First-principles data

compound, system, method, remark, result
"hydroxylated α-cristobalite SiO₂(101) (single silanols, 4.9 OH/nm²)", "band of the O-H stretch of weakly hydrogen-bonded OH bonded to Si (one mode per cell) at the reacting site before the step Hf-O-H* + ZnEt2 → Hf-O-ZnEt* + C2H6 (earlier: HfCl4 binds at O-H and loses Cl as HCl, then H2O replaces the grafted group's Cl with OH, releasing HCl (three times)), cell area 1.6 nm²", rev-vdW-DF2, -, average length of the stretching bonds 0.975 Å
clean (-111) facet of m-ZrO₂, "band of the Mo-Cl stretch of Cl bonded to Mo (one mode per cell) at the reacting site after the step MoO2Cl2 → MoO2Cl* + Cl*, cell area 1.3 nm²", rev-vdW-DF2, the product may have lower forms, average length of the stretching bonds 2.261 Å
β-Si₃N₄(0001) with OH and NH coverages of 6.0 and 6.0 nm⁻², "band of the symmetric C-H stretch of CH3 bonded to N (6 modes per cell) at the reacting site after the step O-H* + Hf(NMe2)4 → O-Hf(NMe2)3* + HNMe2, cell area 1.5 nm²", rev-vdW-DF2, the product may have lower forms, average length of the stretching bonds 1.109 Å
otherwise hydrogen-terminated Si(110) surface, "band of the antisymmetric Ga-Cl stretch of Cl bonded to Ga (one mode per cell) at the reacting site after the step GaCl3(g) → GaCl2* + Cl* (at two bonded surface atoms (bare Si and bare Si)), cell area 1.3 nm²", rev-vdW-DF2, the product may have lower forms, average length of the stretching bonds 2.164 Å
Co(0001) with no preadsorbed species, "band of the symmetric Co-O stretch of O bonded to three Co and Mo (mixed with the Mo-O stretch of O bonded to three Co and Mo; one mode per cell) at the reacting site after the step MoOCl4 → MoOCl3* + Cl*, cell area 0.8 nm²", PBEsol, the product may have lower forms, average length of the stretching bonds 2.141 Å
"NH₂/H-terminated AlN(10-10) (one NH₂ on each surface Al, one H on each surface N)", "band of the Al-N stretch of NH2 bonded to Al (mixed with the motion of the slab's own bonds; rock of NH2 bonded to Al; 5 modes per cell) at the reacting site after the step N-H* + HfCl4 → N-HfCl3* + HCl, cell area 0.9 nm²", PBEsol, the product may have lower forms, average length of the stretching bonds 1.832 Å
"Ge(100)-(2×1), with one H on each dimer atom", "band of the C-H stretch of CH3 bonded to N (the higher in wavenumber of 2 such; one mode per cell) at the reacting site after the step Ge-H* + Hf(NEtMe)4 → Ge-NEtMe* + HfH(NEtMe)3, 1.3 nm² cell", rev-vdW-DF2, the product may have lower forms, average length of the stretching bonds 1.104 Å
hydroxylated monoclinic HfO₂(-111) with terminal and bridging OH densities of 2.3 and 2.3 nm⁻² respectively, "band of the antisymmetric Hf-O stretch of O bonded to four Hf (one mode per cell) at the reacting site before the step (O)2HfCl2* + H2O → (O)2HfCl(OH)* + HCl (earlier: HfCl4 binds at O-H and loses Cl as HCl, then the grafted group loses Cl as HCl to another O-H), cell area 1.3 nm²", r²SCAN+rVV10, -, average length of the stretching bonds 2.108 Å; axial component of the bond's Cartesian interatomic force constant 6.9 eV/Å²
hydroxylated (0001) face of La₂O₃ in the hexagonal phase with an areal density of 10.0 OH per nm², "band of the O-H stretch of weakly hydrogen-bonded OH bonded to three La (the higher in wavenumber of 2 such; one mode per cell) at the reacting site after the step O-HfCl3* + H2O → O-HfCl2(OH)* + HCl (earlier: HfCl4 binds at O-H and loses Cl as HCl), cell area 1.2 nm²", r²SCAN+rVV10, one of several forms of this termination; the product may have lower forms, average length of the stretching bonds 0.966 Å; axial component of the bond's Cartesian interatomic force constant 48.1 eV/Å²; H···O H-bond distance 2.46 Å
clean α-Al₂O₃(0001) surface, "band of the antisymmetric Si-C stretch of CH3 bonded to Si (mixed with the rock of CH3 bonded to Si; skeletal bend at Si bonded to two C, N and O; the higher in wavenumber of 2 such; one mode per cell) at the reacting site after the step SiMe2(NMe2)2 → SiMe2(NMe2)* + NMe2*, cell area 1.4 nm²", r²SCAN+rVV10, "other bonds also changed, which the equation doesn't show; the product may have lower forms", average length of the stretching bonds 1.839 Å; axial component of the bond's Cartesian interatomic force constant 16.1 eV/Å²; relative contribution of the named vibration to the band 44 %
a-InGaZnO₄ terminated by OH at an areal density of 6.9 nm⁻², "band of the antisymmetric C-H stretch of CH3 bonded to C (4 modes per cell) at the reacting site before the step O-AlMe(OiPr)* + H2O → O-Al(OH)(OiPr)* + CH4 (earlier: AlMe2(OiPr) monomer binds at O-H and loses Me as CH4), cell area 1.2 nm²", r²SCAN+rVV10, "one small patch, and a learned potential made the glass", average length of the stretching bonds 1.094 Å; axial component of the bond's Cartesian interatomic force constant 29.7 eV/Å²
Ir(111) with no preadsorbed species, "band of the antisymmetric Ir-N stretch of NH2 bonded to two Ir (2 modes per cell) at the reacting site after the step N2H4 → NH2* + NH2* (N2H4 dissociates at its N-N bond), cell area 1.0 nm²", r²SCAN+rVV10, the product may have lower forms, average length of the stretching bonds 2.092 Å; axial component of the bond's Cartesian interatomic force constant 8.3 eV/Å²
W(110) with no preadsorbed species, "band of the N-H stretch of NH bonded to C and two W (one mode per cell) at the reacting site after the step aniline → NHPh* + H* (aniline dissociates at a bond to H), cell area 1.1 nm²", r²SCAN+rVV10, the product may have lower forms, average length of the stretching bonds 1.018 Å; axial component of the bond's Cartesian interatomic force constant 39.4 eV/Å²
Ru(0001) with no preadsorbed species, "band of the antisymmetric Ru-C stretch of CH bonded to two C and two Ru (mixed with the antisymmetric Ru-C stretch of CH bonded to two C and Ru; one mode per cell) at the reacting site after the step RuCp2 → C10H9Ru* + H* (RuCp2 dissociates at a C-H bond of a ring), cell area 1.0 nm²", PBEsol, the product may have lower forms, average length of the stretching bonds 2.169 Å